DyNi4Cd (F-43m) / DFT (r2SCAN) / unscreened plasma energy of free electrons 3.42 eV / lowest plasmon 8.99 eV / plasmonic quality −ε1/ε2 at 633 nm 0.61 / sunlight absorbed by an opaque piece 38 % / daylight through a 10 nm film 29 % / mean interband ε2 from 800 to 2500 nm 51
NaPuMo$_2$O$_8$ (I-4, #82) / r2SCAN+U / energy above hull 0.0 meV/atom / density 6.11 g/cm³
LaIr$_2$Sn$_2$ (P2$_1$/m, #11) / DFT (r2SCAN) / reflectance (450 nm) 44 % / reflectance (550 nm) 47 % / reflectance (633 nm) 55 % / reflectance (650 nm) 56 %
Li$_2$ZrBr$_6$ (P-31m, #162) / r2SCAN+rVV10 / mean Bader basin volume (Li) 3.8 Å³ / mean Bader basin volume (Zr) 12.6 Å³ / mean Bader basin volume (Br) 36.4 Å³
C$_4$H$_7$Al$_3$FN$_2$O$_{12}$P$_3$ (P-1, #2) / r2SCAN+rVV10 / bulk over shear modulus 1.84 / longitudinal sound speed 5.22 km/s / transverse sound speed 2.93 km/s / mean sound speed 3.26 km/s / Debye temperature 428 K / minimum lattice thermal conductivity 1.2 W/(m K)
CsB3O5 (P212121) / r2SCAN shifted to the HSE06 gap / refractive index at 589 nm (along a) 1.57 / refractive index at 589 nm (along b) 1.60 / refractive index at 589 nm (along c) 1.56
Ti$_4$TaNb$_2$ (P-1, #2) / DFT (r2SCAN) / states at the Fermi level 1.42 per eV per atom
HfRhAl2 (Cmcm) / DFT (r2SCAN) / calculated band gap 0.00 eV
MgGa$_2$GeN$_4$ (I-42m, #121) / GW (G0W0@r2SCAN) / calculated band gap 3.79 eV
TlCuSbBr$_6$ (C2, #5) / r2SCAN+U+rVV10 / largest spin moment within a sphere 0.46 μB
Sr$_4$CuGa$_3$ (Pmm2, #25) / DFT (r2SCAN) / nearest neighbours (Cu–Ga) 2.43 Å / nearest neighbours (Ga–Ga) 2.60 Å / nearest neighbours (Sr–Cu) 3.21 Å / nearest neighbours (Sr–Ga) 3.24 Å
La$_4$Pd$_{12}$Ge (Im-3m, #229) / DFT (r2SCAN) / wavelength (dip in reflectance) 670 nm / reflectance (dip in reflectance) 42 %